Computed values

crystal & case & theory & remark & stable charge across the gap of amorphous InGaZn4O7 [e] \\
\hline
hydrogen interstitial close to the amorphous HfO$_2$/amorphous InGaZn$_4$O$_7$ interface & on the a-HfO$_2$ side, 1.1 Å from interface 1, bonds: 1 O at charge +1, 1 Hf and 1 Zn at charge -1 & TASK & one site in one model; shallow levels aren't counted & 1 \\
V_O near the a-Al$_2$O$_3$/a-InGaZn$_4$O$_7$ interface & d = 0.2 Å from interface 1 into a-Al$_2$O$_3$, first shell 1 Al / 1 Ga / 2 Zn & r²SCAN & one site in one model; shallow levels aren't counted; a nearby site is lower; a lower state of another sort isn't counted; a lower structure may be missing & 2 \\